Computed values

Within PBEsol, interstitial C solute at an asymmetric Σ23 40.5° grain boundary in bcc Mo with (5 $\bar{1}$4 3)/($\bar{5}$ $\bar{1}$3 6) boundary planes (site ranked 1 of 82 from the most stable by a learned potential, 0.66 solute atoms per nm²) (remark: not checked against measurements) is found to have an E$_{seg}$ relative to the most stable site in bulk Mo (negative if bound) of -2.65 eV.